DFT results

According to r²SCAN+rVV10, an O atom (in CHCoO2; bonded to C and Co; one of 2 alike) of the adsorbed product of the step O-Co(C5H5)* + HCOOH → O-Co(O2CH)* + CpH (earlier: CoCp2 binds at O-H and loses Cp as CpH) on α-cristobalite SiO₂(101) slab with single (Q3) silanols at a coverage of 4.9 nm⁻² (adsorbed at a surface density of 0.61 × 10¹⁴ per cm²) (remark: the product may have lower forms) has a length of the O–C bond of 1.25 Å, a length of the O–Co bond of 2.05 Å and a vertical distance above the highest heavy atom of the adsorbate-free surface of 2.7 Å.
According to r²SCAN+rVV10, an O atom (in C5O5W; bonded to C, and to Ru of the surface; one of 2 alike) of the adsorbed product of the step W(CO)6 → W(CO)5* + CO* on uncovered (0001) face of ruthenium (adsorbed at a surface density of 0.99 × 10¹⁴ per cm²) (remark: the product may have lower forms) has a length of the O–C bond of 1.23 Å, an adsorbate–substrate bond distance d(O–Ru) of 2.20 Å and a vertical distance above the highest heavy atom of the adsorbate-free surface of 2.2 Å.
At the r²SCAN+rVV10 level, an O atom (in C7H5CoO2; bonded to C, and to Hf of the surface) of reacted CoCp(CO)2 (turned into C7H7CoNO2 (with NH2 from the slab, on Hf)) on aminated monoclinic HfO2(001), with 3.8 bridging NH2 and 3.8 bridging OH per nm² (coverage 0.95 per nm²) (remark: the surface is metastable, as it has a lower form; other products may be lower) shows a length of the O–C bond of 1.18 Å, an adsorbate–substrate bond distance d(O–Hf) of 2.41 Å and a vertical distance above the highest heavy atom of the adsorbate-free surface of 0.9 Å.
At the r²SCAN+rVV10 level, an O atom (in CHO2; bonded to C, and to 2 La of the surface; accepting an H bond from O) of the adsorbed product of the step OH* + HCOOH → O2CH* + H2O on hydroxylated h-La₂O₃(0001) with 10.0 OH nm⁻² (adsorbed at a surface density of 0.83 × 10¹⁴ per cm²) (remark: one of several forms of this termination; the surface is metastable, as it has a lower form; the product may have lower forms) shows a length of the O–C bond of 1.27 Å, a shortest O–La bond length to the surface of 2.68 Å, a longest O–La bond length to the surface of 2.76 Å, an accepted H-bond length (H···acceptor, O donor) of 2.20 Å and a vertical distance above the highest heavy atom of the adsorbate-free surface of 0.1 Å.